Calculated properties

Q: What does r2SCAN+rVV10 give for adsorbed BH3 on unpassivated Ge(100) with a p(2×2) buckled-dimer reconstruction (coverage 0.78 per nm², intact)?
A: The shortest adsorbate–surface B–Ge distance is 2.11 Å, the shortest adsorbate–surface H–Ge distance is 1.71 Å and the largest Δr(B–H) upon adsorption is 0.186 Å.